Computed values

We ran r2SCAN on hexagonal CuNi3Si2 [P6/mmm] and found that its ΔE_f is -0.23 eV/atom.
When orthorhombic Zr2CN [Pmmn] is calculated with PBEsol, the ΔE_f is -1.48 eV/atom.
When V2In [I4/mmm] is calculated with PET-MAD-S 1.6 (machine-learned potential), the bulk elastic modulus is 142 GPa.
When tetragonal TaBa2O4 [I4/mmm] (under 6 GPa pressure) is calculated with BLYP, the mean atomic volume is 16.1 Å³/atom.
When tetragonal NiFe2W [P4/mmm] is calculated with PET-OMat-S (machine-learned potential), the lowest zone-centre optic mode frequency (negative when imaginary) is 146.2 cm⁻¹.
When PdCuNiSn2 [P3m1] is calculated with r2SCAN, the lowest zone-centre optic mode frequency (negative when imaginary) is 83.54 cm⁻¹.
When Re3S3Se2Te [P3m1] is calculated with LDA (remark: doubtful), the mean atomic volume is 18.5 Å³/atom.
We ran PET-OMat-S (machine-learned potential) on tetragonal FeCuBaYO5 [P4mm] ([001] axis strained uniaxially by -1%) (remark: not the ground state) and found that its mean atomic volume is 13.4 Å³/atom.
We ran PBEsol on HfV2CN2 [I4mm] (remark: without LO-TO splitting) and found that its top zone-centre optical mode is 710 cm⁻¹.
When Sr3Lu4O9 [R3] is calculated with BLYP, the electron band mass is 0.40 mₑ.
We ran HSE06 on Zn3Al [P63/mmc] and found that its theoretical band gap is 0.00 eV.
When orthorhombic ZnSrBa2S4 [Cmmm] is calculated with LDA, the mean atomic volume is 26.9 Å³/atom.
When cubic AlHfSr2O6 [Fm-3m] is calculated with r2SCAN, the density ρ is 6.410 g/cm^3, the nearest-neighbor distance averaged over all atoms is 2.091 Å, the a-axis lattice constant is 7.905 Å and the Hf-site bond length averaged over the 6 nearest neighbours is 2.057 Å.
When CsK2BiF6 [R3] (at 6 GPa) is calculated with CAM-B3LYP, the theoretical band gap is 9.34 eV.
When AlSiP [R3m] (+2.25% biaxial strain in the (11-20) plane) is calculated with PBEsol0, the theoretical band gap is 2.19 eV.
When tetragonal VCuAu2Te4 [P-42m] is calculated with HISS, the mean atomic volume is 29.6 Å³/atom.